First-principles data

formula, space group, functional, formation energy from the elements [eV atom⁻¹]
Y6NiSi2S14, "P3, #143", DFT-r2SCAN, -1.8